Calculated properties

r²SCAN predicts that interstitial H in amorphous InGaZnO4 of low density (5.53 g/cm³) (charge +1, as a hydroxyl whose O is bonded to Ga at 1.91 Å, Zn at 2.01 Å, In at 2.41 Å, with the next O 1.7 Å from H) (remark: a learned potential made the glass; this method's wavenumbers just missed their lab check) has an O-H stretching frequency in the harmonic approximation of 3064 1/cm, a d(O–H) of 0.996 angstrom and a q_Bader(H) of 0.62 e.
DD-PBE0 on HSE06 geometries gives C_O in alpha-quartz silica (space group P3₂21) (charge -1, spin 1/2, about C1 symmetry, nucleus: O with 2 Si at 1.59 to 1.64 Å, 2.81 Å from the atom with the most spin) a ¹⁷O isotropic hyperfine coupling constant of -5.59 MHz, an anisotropic ¹⁷O hyperfine coupling constant b (A∥ = a + 2b) of -1.11 MHz, a nuclear quadrupole coupling constant of ¹⁷O of -5.32 MHz and a net spin within the atom's Voronoi cell of 0.006 electrons.